- TiTaNi2Al2Si2 (Pmm2): LDA (remark: doubtful: the cell and its end members may not have kept one structure) energy relative to the composition-weighted average of TiTaNi2Al4 and TiTaNi2Si4 in their Pmm2 forms 23.59 meV atom⁻¹
- TiTaNi2Al3Si (Pmm2): PBEsol (remark: doubtful: the cell and its end members may not have kept one structure) energy relative to the composition-weighted average of TiTaNi2Al4 and TiTaNi2Si4 in their Pmm2 forms -9.831 meV atom⁻¹
- TiTaNi2AlSi3 (#25): r2SCAN (remark: doubtful: the cell and its end members may not have kept one structure) energy relative to the composition-weighted average of TiTaNi2Al4 and TiTaNi2Si4 in their Pmm2 forms -5.404 meV atom⁻¹